clean Mo(110) surface, surface Mo atom (bonded to 10 Mo, and to O and Si of the adsorbate; 0.1 Å above the adsorbate-free surface's top heavy atom) beside intact adsorbed Si(OEt)4, coverage 0.89 per nm² by r²SCAN+rVV10 (remark: partly dissociated, with a bond stretched by over 18%) -> shortest Mo–Mo bond 2.69 angstrom, maximum Mo–Mo bond length 3.21 angstrom, Mo–O bond length to the adsorbate 2.38 angstrom, Mo–Si bond length to the adsorbate 2.58 angstrom